{"formula": "InGaAsP", "sg": "R3m", "xc": "r2SCAN+rVV10", "P c-axis RMS displacement at 298 K [Å]": 0.095, "u_rms of P perpendicular to c at 298 K [Å]": 0.091}
{"formula": "orthorhombic GaAlS3", "sg": "Cmc21", "xc": "r2SCAN+rVV10", "root mean square displacement (RMSD) of S along the crystallographic a axis at 298 K [Å]": 0.084, "rms displacement of S along the b axis at 298 K [Å]": 0.098, "S c-axis RMS displacement at 298 K [Å]": 0.085}
{"formula": "rhombohedral Y3Ag3TeS8", "sg": "R-3m", "xc": "r²SCAN", "Ag c-axis RMS displacement at 298 K [Å]": 0.213, "u_rms of Ag perpendicular to c at 298 K [Å]": 0.249, "Y c-axis RMS displacement at 298 K [Å]": 0.149, "u_rms of Y perpendicular to c at 298 K [Å]": 0.095, "Te c-axis RMS displacement at 298 K [Å]": 0.105, "u_rms of Te perpendicular to c at 298 K [Å]": 0.103}
{"formula": "alpha-Pb3V2O8", "xc": "r²SCAN", "root mean square displacement (RMSD) of Pb along the crystallographic a axis at 298 K [Å]": 0.123, "rms displacement of Pb along the b axis at 298 K [Å]": 0.131, "Pb c-axis RMS displacement at 298 K [Å]": 0.133, "root mean square displacement (RMSD) of V along the crystallographic a axis at 298 K [Å]": 0.088, "rms displacement of V along the b axis at 298 K [Å]": 0.102, "V c-axis RMS displacement at 298 K [Å]": 0.093}
{"formula": "monoclinic AgFe(SeO4)2", "sg": "C2/m", "xc": "r2SCAN+U", "root mean square displacement (RMSD) of Se along the crystallographic a axis at 298 K [Å]": 0.092}
{"formula": "GeMoO4", "sg": "I41md", "xc": "r2SCAN+U", "Ge c-axis RMS displacement at 298 K [Å]": 0.048, "u_rms of Ge perpendicular to c at 298 K [Å]": 0.058, "Mo c-axis RMS displacement at 298 K [Å]": 0.046, "u_rms of Mo perpendicular to c at 298 K [Å]": 0.054, "O c-axis RMS displacement at 298 K [Å]": 0.061, "u_rms of O perpendicular to c at 298 K [Å]": 0.071}
{"formula": "monoclinic Zn3Te2Se", "sg": "Cc", "xc": "r2SCAN+rVV10", "root mean square displacement (RMSD) of Zn along the crystallographic a axis at 298 K [Å]": 0.118, "rms displacement of Zn along the b axis at 298 K [Å]": 0.117, "Zn c-axis RMS displacement at 298 K [Å]": 0.118, "root mean square displacement (RMSD) of Te along the crystallographic a axis at 298 K [Å]": 0.101, "rms displacement of Te along the b axis at 298 K [Å]": 0.100, "Te c-axis RMS displacement at 298 K [Å]": 0.102}
{"formula": "monoclinic Ag4HgGe2S7", "sg": "Cc", "xc": "r²SCAN", "root mean square displacement (RMSD) of Ge along the crystallographic a axis at 298 K [Å]": 0.108, "rms displacement of Ge along the b axis at 298 K [Å]": 0.110, "Ge c-axis RMS displacement at 298 K [Å]": 0.111, "root mean square displacement (RMSD) of S along the crystallographic a axis at 298 K [Å]": 0.139, "rms displacement of S along the b axis at 298 K [Å]": 0.141, "S c-axis RMS displacement at 298 K [Å]": 0.132}